Simulation summary

In<sub>2</sub>Ga<sub>2</sub>PAs<sub>3</sub> (space group P3m1) by HSE06 → calculated minimum direct band gap 0.485 eV
AlB2N3 (space group Cm), +2% biaxial strain in the (001) plane by PBEsol0 → calculated minimum direct band gap 5.218 eV
Hf<sub>2</sub>PtSe<sub>3</sub>STe<sub>2</sub> (space group Cm), biaxially strained by +3% in the (001) plane, cell otherwise fixed by r2SCAN+rVV10 → calculated minimum direct band gap 0.907 eV
Ca5B3O9F (space group Cm), +1.5% uniaxial strain along [010], other dimensions held by HSE06 → calculated minimum direct band gap 5.988 eV